DFT results

ordered Bi6W0.5Mo1.5TeO18 (No. 1) by r²SCAN, at 0 K, by one route => Ps 57.5 μC/cm2
Pd17Ga5Th10O18 (I4/mmm) by Meep, on r²SCAN => wire-grid extinction ratio (ER) at λ = 193 nm 42.6 dB, transmission of the wire grid at 193 nm 28 %
Al4Ag4Ba (No. 97) by r2SCAN => net magnetic moment μ 0.00 μB per atom
C40 TiSi2 by r²SCAN, quasi-harmonic to first order => direction-averaged linear expansion coefficient αL(300 K) computed with the r2SCAN functional 9.5 ×10⁻⁶ K⁻¹, linear thermal expansivity α averaged from 300 K to 1000 K using the r2SCAN meta-GGA 10.7 ×10⁻⁶ K⁻¹, Grüneisen γ (300 K, r²SCAN) 1.63, αV BT (300 K, r²SCAN) 4.19 MPa/K; vs experiment: TiSi2 (Fddd): linear thermal expansion coefficient 12.5 10⁻⁶/K
AlIn4LiS8 (No. 216) by r2SCAN => net magnetic moment μ 0.00 μB per atom
InZnCsAs2 (No. 12), (100) slab by r²SCAN+rVV10 => specific surface energy 0.36 J/m^2
Be3CdSe4 (No. 31) by r²SCAN+rVV10 => calculated density 4.86 g/cm³, E_hull (compound itself excluded from the hull) 38 meV per atom, cohesive energy of the solid 3.83 eV/atom
LaTlS2 (No. 166) by HSE06 => calculated min. direct gap 3.20 eV
Nb3YS6 (No. 182) by r²SCAN+rVV10 => calculated density 4.65 g/cm³, E_hull (compound itself excluded from the hull) -20 meV per atom, cohesive energy of the solid 5.97 eV/atom
Tc4MoSi3 (No. 12) by isotropic Eliashberg theory in r²SCAN => superconducting critical temperature Tc from the isotropic Eliashberg equations 13.3 K
Fe4Ba3Li2As6 (No. 71) by r2SCAN => atomic volume 22.1 Å3/atom
VTaO4 (No. 65) by r²SCANh => largest local moment 1.54 μ_B, spontaneous magnetization 0.00 T, energy gain of the FM state over the most stable alternative spin configuration -5 meV per magnetic atom
Ca2Al3Zr16N21 (R3m) by r2SCAN => optical transmission window width above the lowest-energy plasmon 0.27 eV, hyperbolic bandwidth 0.03 eV, chroma √(a*² + b*²) 57, lightness in CIE L*a*b* colour space 93, a* (+ red, − green) -15, CIE b* 55
Nb19Ge5 (No. 147) by r2SCAN => elastic shear modulus 77 GPa, elastic modulus 201 GPa
Ir3Ru2Mg (No. 187) by r2SCAN => atomic volume 14.2 Å3/atom
AgBSe2 (No. 33) by r2SCAN => net magnetic moment μ 0.00 μB per atom